First-principles data

compound; space group; system; functional; remark; result
Ag; -; biaxial ε∥ = -1.5%, (111) plane; EAM (force field); -; "energy relative to the unstrained structure 5.116 meV/atom; direction-averaged in-plane stress σip (positive for tension) -3.329 GPa"
gamma-Ba₄Ta₂O₉; P6₃/m, #176; uniaxial strain ∥ [11̄00]: +2.4%, transverse dimensions constant; SevenNet-l3i5 (machine-learned potential); -; "energy relative to the unstrained structure 4.156 meV/atom; σ_uniaxial (tensile > 0) 2.977 GPa"
TiTaPt2AlCu3; Pmm2; -1% biaxial strain in the (001) plane; MACE-MPA-0 (machine-learned potential); -; "energy relative to the unstrained structure 1.450 meV/atom; direction-averaged in-plane stress σip (positive for tension) -1.626 GPa"
Sn₂PtS₃Se₃; P3m1, #156; biaxial ε∥ = -0.8%, (0001) plane; MACE-MPA-0+D3(BJ) (machine-learned potential); -; "energy relative to the unstrained structure 1.459 meV/atom; direction-averaged in-plane stress σip (positive for tension) -1.308 GPa"
RhSn; Pnma, #62; biaxial ε∥ = -2.4%, (100) plane; SevenNet-l3i5 (machine-learned potential); doubtful: it relaxed to a cell whose proportions differ from the given one's by over 8%; "energy relative to the unstrained structure 6.699 meV/atom; direction-averaged in-plane stress σip (positive for tension) -2.309 GPa"
Li₄UO₅; I4/m, #87; under biaxial strain of +2.25% in the (001) plane, other dimensions fixed; MACE-MPA-0 (machine-learned potential); -; "energy relative to the unstrained structure 5.188 meV/atom; direction-averaged in-plane stress σip (positive for tension) 3.277 GPa"
BaEuAg₂Cu₂Ge₄; C222, #21; +1% [001] uniaxial strain; CHGNet 0.3.0 (machine-learned potential); -; "energy relative to the unstrained structure 0.114 meV/atom; σ_uniaxial (tensile > 0) 0.184 GPa"
URh2Ge2; I4/mmm; +1.6% uniaxial strain along [100]; MACE-MPA-0 (machine-learned potential); -; "energy relative to the unstrained structure 1.880 meV/atom; σ_uniaxial (tensile > 0) 2.139 GPa"
Cd₃STe₂; Imm2, #44; biaxial ε∥ = -3%, (001) plane; r2SCAN; -; "energy relative to the unstrained structure 8.480 meV/atom; direction-averaged in-plane stress σip (positive for tension) -1.387 GPa"
Pb₇SSe₅Te; R3m, #160; -1.5% [0001] uniaxial strain; PET-OMat-S (machine-learned potential); -; "energy relative to the unstrained structure 0.755 meV/atom; σ_uniaxial (tensile > 0) -0.527 GPa"
Rh₈Au; I4/mmm, #139; biaxial ε∥ = -1%, (001) plane; GFN1-xTB (tight binding); -; "energy relative to the unstrained structure 1.915 meV/atom; direction-averaged in-plane stress σip (positive for tension) -2.655 GPa"
MnPd₄; P1̄, #2; uniaxial strain ∥ [010]: +1%, transverse dimensions constant; PET-OMat-S (machine-learned potential); -; "energy relative to the unstrained structure 0.967 meV/atom; σ_uniaxial (tensile > 0) 2.040 GPa"